Simulation summary

B2 FeAl, under biaxial strain of +1.2% in the (001) plane; CHGNet 0.3.0 (machine-learned potential); lowest optical-branch frequency at the BZ center (negative for an imaginary mode): 246.4 1/cm